DFT results

compound; case; functional; remark; result
isolated system of one neutral hydrogen atom and one neutral aluminum atom; pair energy minus the sum of the isolated-atom energies, lowest state found; scalar-relativistic Hartree-Fock; not checked against measurements; "V(r = 0.05 Å) 2742.0 eV; V(r = 0.07 Å) 1769.7 eV; V(r = 0.1 Å) 1073.2 eV; V(r = 0.125 Å) 762.8 eV; V(r = 0.15 Å) 564.7 eV; V(r = 0.2 Å) 335.9 eV"
isolated system of one neutral potassium atom and one neutral thallium atom; pair energy minus the sum of the isolated-atom energies, lowest state found; scalar-relativistic PBE0; "not checked against measurements; lacks spin-orbit coupling, which matters here"; "V(r = 1.6 Å) 19.59 eV; V(r = 1.8 Å) 9.989 eV; V(r = 2 Å) 5.106 eV; V(r = 2.2 Å) 2.546 eV; V(r = 2.4 Å) 1.203 eV; V(r = 2.6 Å) 0.526 eV"
isolated system of one neutral hydrogen atom and one neutral osmium atom; pair energy minus the sum of the isolated-atom energies, lowest state found; scalar-relativistic PBE0; "not checked against measurements; lacks spin-orbit coupling, which matters here"; "V(r = 1 Å) 6.104 eV; V(r = 1.1 Å) 2.164 eV; V(r = 1.2 Å) -0.231 eV; V(r = 1.3 Å) -1.634 eV"
an isolated pair of neutral Co and Te atoms; lowest electronic state found, relative to the separate atoms; scalar-relativistic r2SCAN; "not checked against measurements; r2SCAN's free Co atom has a configuration that isn't the lowest in CCSD(T)"; "V(r = 1.6 Å) 7.750 eV; V(r = 1.8 Å) 0.628 eV; V(r = 2 Å) -2.175 eV; V(r = 2.2 Å) -3.003 eV"
isolated system of one neutral zinc atom and one neutral rhodium atom; pair energy minus the sum of the isolated-atom energies, lowest state found; scalar-relativistic Hartree-Fock; not checked against measurements; V(r = 2.2 Å) 0.813 eV
isolated system of one neutral scandium atom and one neutral zirconium atom; pair energy minus the sum of the isolated-atom energies, lowest state found; scalar-relativistic LDA; not checked against measurements; "V(r = 1.2 Å) 47.14 eV; V(r = 1.3 Å) 28.94 eV; V(r = 1.4 Å) 17.01 eV; V(r = 1.5 Å) 8.993 eV; V(r = 1.6 Å) 3.803 eV; V(r = 1.8 Å) -1.300 eV"
isolated system of one neutral krypton atom and one neutral rubidium atom; pair energy minus the sum of the isolated-atom energies, lowest state found; scalar-relativistic MP2; not checked against measurements; "V(r = 3.5 Å) 0.081 eV; V(r = 3.75 Å) 0.047 eV"
an isolated pair of neutral C and V atoms; lowest electronic state found, relative to the separate atoms; scalar-relativistic ωB97M-V; not checked against measurements; "V(r = 0.1 Å) 10057.3 eV; V(r = 0.125 Å) 7049.6 eV; V(r = 0.15 Å) 5183.9 eV; V(r = 0.2 Å) 3030.1 eV; V(r = 0.25 Å) 1888.2 eV; V(r = 0.3 Å) 1241.5 eV"
an isolated pair of neutral Rb and Hg atoms; lowest electronic state found, relative to the separate atoms; scalar-relativistic r2SCAN; not checked against measurements; "V(r = 2.4 Å) 2.179 eV; V(r = 2.6 Å) 1.164 eV; V(r = 2.8 Å) 0.577 eV; V(r = 3 Å) 0.241 eV; V(r = 3.25 Å) 0.025 eV; V(r = 3.5 Å) -0.069 eV"
isolated system of one neutral chlorine atom and one neutral tellurium atom; pair energy minus the sum of the isolated-atom energies, lowest state found; scalar-relativistic Hartree-Fock; not checked against measurements; "V(r = 0.25 Å) 9239.5 eV; V(r = 0.3 Å) 6169.9 eV; V(r = 0.35 Å) 4182.6 eV; V(r = 0.4 Å) 2940.9 eV; V(r = 0.45 Å) 2141.3 eV; V(r = 0.5 Å) 1607.2 eV"
isolated system of one neutral sodium atom and one neutral rubidium atom; pair energy minus the sum of the isolated-atom energies, lowest state found; scalar-relativistic ωB97M-V; not checked against measurements; V(r = 3 Å) -0.493 eV
isolated system of one neutral chlorine atom and one neutral titanium atom; pair energy minus the sum of the isolated-atom energies, lowest state found; scalar-relativistic PBE0; not checked against measurements; "V(r = 0.2 Å) 7286.3 eV; V(r = 0.25 Å) 4688.0 eV; V(r = 0.3 Å) 3107.9 eV; V(r = 0.35 Å) 2120.3 eV; V(r = 0.4 Å) 1501.9 eV; V(r = 0.45 Å) 1098.6 eV"
isolated system of one neutral oxygen atom and one neutral tellurium atom; pair energy minus the sum of the isolated-atom energies, lowest state found; scalar-relativistic r2SCAN; not checked against measurements; "V(r = 0.5 Å) 846.6 eV; V(r = 0.6 Å) 476.2 eV; V(r = 0.7 Å) 283.1 eV; V(r = 0.8 Å) 176.9 eV; V(r = 0.9 Å) 112.9 eV; V(r = 1 Å) 68.59 eV"
isolated system of one neutral sodium atom and one neutral chlorine atom; pair energy minus the sum of the isolated-atom energies, lowest state found; scalar-relativistic PBE0; not checked against measurements; "V(r = 1.5 Å) 5.348 eV; V(r = 1.6 Å) 2.173 eV; V(r = 1.8 Å) -1.618 eV; V(r = 2 Å) -3.312 eV"
isolated system of one neutral lanthanum atom and one neutral tungsten atom; pair energy minus the sum of the isolated-atom energies, lowest state found; scalar-relativistic PBE0; "not checked against measurements; lacks spin-orbit coupling, which matters here"; "V(r = 1.1 Å) 193.0 eV; V(r = 1.2 Å) 122.1 eV; V(r = 1.3 Å) 76.92 eV; V(r = 1.4 Å) 47.49 eV; V(r = 1.5 Å) 28.37 eV; V(r = 1.6 Å) 16.08 eV"
an isolated pair of neutral Xe and Os atoms; lowest electronic state found, relative to the separate atoms; scalar-relativistic r2SCAN; not checked against measurements; "V(r = 0.4 Å) 8710.2 eV; V(r = 0.45 Å) 6048.1 eV; V(r = 0.5 Å) 4351.2 eV; V(r = 0.6 Å) 2419.0 eV; V(r = 0.7 Å) 1397.2 eV; V(r = 0.8 Å) 830.9 eV"